As26Te28Se46 glass (at.%) / r2SCAN+rVV10 (remark: a learned potential made the glass) / harmonic phonon specific heat at 500 K: 0.268 J g⁻¹ K⁻¹ / harmonic phonon specific heat at 600 K: 0.270 J g⁻¹ K⁻¹